Computed values

Crystal  Symmetry  System  Functional  Remark  Result  measured
anti-CdI2-type Ti2O  P-3m1  B substituting for O, 1 in 9  r2SCAN  -  near-Fermi-level density of states (DOS, window half-width ≈ 0.4 eV) 0.460 states/eV per atom  -
tin germanide (Sn<sub>3</sub>Ge<sub>2</sub>)  Imm2, #44  -  GFN1-xTB (tight binding)  -  mean atomic volume 29 Å3/atom  -
Mg-Au-Al compound Mg<sub>2</sub>AuAl  Fmmm, #69  -  LDA  -  near-Fermi-level density of states (DOS, window half-width ≈ 0.4 eV) 0.350 states/eV per atom  -
silver tin telluride (Ag<sub>2</sub>SnTe<sub>3</sub>)  Cc, #9  antimony replacing tellurium (Sb<sub>Te</sub>) (site 3 of 3), 16.7% Sb substitution  PBEsol  -  calculated HOMO-LUMO gap 0.000 eV  -
MgSn2HgTe4  P2/m  neutral Li interstitial, 32-atom cell, from the pure elements  PET-OMat-S (machine-learned potential)  -  ΔE<sub>f</sub> -0.9 eV  -
cadmium germanium phosphide chalcopyrite  -  tin replacing germanium (Sn<sub>Ge</sub>), substituted fraction x = 1/8  DD-RSH-CAM  -  calculated largest E<sub>g</sub> near the Fermi energy 1.442 eV; calculated HOMO-LUMO gap 1.442 eV  undoped CdGeP2 (I-42d): band gap = 1.8 eV (0 K)
yttrium scandium indium nitride (Y<sub>3</sub>Sc<sub>2</sub>In<sub>2</sub>N<sub>7</sub>)  Imm2, #44  neutral yttrium-site vacancy (V<sub>Y</sub>) (site 3 of 3), simulation box of 28 atoms  r2SCAN  doubtful: the moment doesn't fit the electron count, so bands are partly filled on this k-mesh  total spin magnetic moment of the cell 2.764 μB; maximum local spin moment 0.468 μB  -
hexagonal YGaO3  P63cm  Ge substituting for Ga, 1 in 6  r2SCAN  -  calculated largest E<sub>g</sub> near the Fermi energy 3.220 eV; calculated HOMO-LUMO gap 0.000 eV  -
Mo-Pd compound Mo<sub>2</sub>Pd<sub>3</sub>  I4/mmm, #139  (1 0 1)-oriented surface, 8.1 Å thick film  PBEsol  -  work function φ 4.6 eV  -
BiCuSeTe  -  neutral selenium-on-copper antisite (Se<sub>Cu</sub>) in a sheet, simulation box of 32 atoms  LDA  doubtful  work function φ 5.0 eV  -
monoclinic fergusonite lutetium niobate  -  vanadium replacing niobium, substituted fraction x = 1/4  HSE06  -  calculated largest E<sub>g</sub> near the Fermi energy 4.366 eV; calculated HOMO-LUMO gap 4.366 eV  -
Co-Ni-Cu compound CoNiCu  P4mm, #99  (1 1 0)-oriented surface, 3.5 Å thick film  HISS  -  near-Fermi-level density of states (DOS, window half-width ≈ 0.2 eV) 0.129 states/eV per atom; spin polarization near the Fermi level 52.13 %; maximum local spin moment 2.029 μB  -
Mo<sub>4</sub>STe<sub>7</sub>  P1, #1  neutral tellurium-site vacancy (V<sub>Te</sub>) (site 7 of 7), simulation box of 24 atoms  r2SCAN+rVV10  -  calculated largest E<sub>g</sub> near the Fermi energy 0.264 eV; calculated HOMO-LUMO gap 0.264 eV  -
SrS2  C2/c  -  HSE06  -  calculated E<sub>g</sub> (direct) 2.552 eV  -
Ti-Ta-Ru compound Ti<sub>5</sub>TaRu<sub>6</sub>  Immm, #71  neutral ruthenium-on-titanium antisite (Ru<sub>Ti</sub>) (site 1 of 3), 24-site supercell, all Δμ = 0 relative to the elemental phases  TM  doubtful: it includes the strain energy of another functional's geometry  ΔE<sub>f</sub> 2.6 eV  -
MoWSeTe<sub>3</sub>  -  sulfur replacing tellurium (S<sub>Te</sub>) (site 1 of 3) in a sheet, substituted fraction x = 1/18  PBEsol  doubtful  conduction band minimum below the vacuum level 3.8 eV  -
barium yttrium platinum phosphide (BaYPt<sub>2</sub>P<sub>2</sub>)  P-3m1, #164  (11-20)-oriented surface, 10.3 Å thick film  HSE12s  -  work function φ 3.6 eV  -
Hf-Pt-Ag compound HfPt<sub>6</sub>Ag  P4/mmm, #123  neutral platinum-on-silver antisite (Pt<sub>Ag</sub>), 32-site supercell, all Δμ = 0 relative to the elemental phases  PBEsol  -  ΔE<sub>f</sub> 0.0 eV  -
In6Ga2TeSe7  Cm  sheet, 1 layer  PBEsol+D3(BJ)  doubtful  conduction band minimum below the vacuum level 4.1 eV  -
HfTiCo2Cu2Al2  P-4m2  neutral Al vacancy (8-fold site), 32-atom cell, from the pure elements  PET-OMAD-S (machine-learned potential)  -  ΔE<sub>f</sub> 3.4 eV  -
monoclinic Cu2SiS3  Cc  (010) surface, 11.0 Å film  PBEsol  -  conduction band minimum below the vacuum level 4.6 eV  -
cobalt nickel germanide (CoNiGe)  -  thin (10-10)-oriented layer, about 11 Å thick, orientation given in the ordered crystal's axes, with platinum in place of the outermost cobalt  PBEsol  -  near-Fermi-level density of states (DOS, window half-width ≈ 0.2 eV) 0.906 states/eV per atom; spin polarization near the Fermi level -9.65 %; maximum local spin moment 0.487 μB  -
zirconium arsenide (Zr<sub>3</sub>As<sub>2</sub>)  Pnma, #62  -  r2SCAN  -  mean atomic volume 20 Å3/atom  -
tantalum tungsten boride (TaW<sub>2</sub>B<sub>4</sub>)  Immm, #71  -  r2SCAN  -  near-Fermi-level density of states (DOS, window half-width ≈ 0.4 eV) 0.298 states/eV per atom  -